DFT-r2SCAN run on YScO2 in R-3m finished: calculated density = 4.43 g/cm³, energy above the lowest-energy combination of other phases = 192 meV per atom, crystal binding energy relative to isolated atoms = 6.49 eV/atom, DOS at E_F = 0.17 per eV per atom